DFT results

At the r2SCAN level, Mn2PdPt (space group I4/mmm) shows a colour parameter L* of 85, an a* (CIELAB colour) of -1, a CIE 1976 b* coordinate of 0.00 and a metric chroma C*ab of 1.
At the r²SCAN shifted to the HSE06 gap level, Ba2MoO5 (space group Pna21) shows a n∞ of 2.13, a high-frequency dielectric constant of 4.52, a RI at 589 nm of 2.19, a static electronic birefringence of 0.041, a Δn(589 nm) of 0.046 and a Vd of 23.